- Ta₂Cs₃As₄O₁₂Cl [P2₁/m]: r2SCAN meta-GGA enthalpy of formation -2.08 eV per atom
- Al₄Zr₄C₇ [P3̄m1]: r2SCAN meta-GGA K_0 203 GPa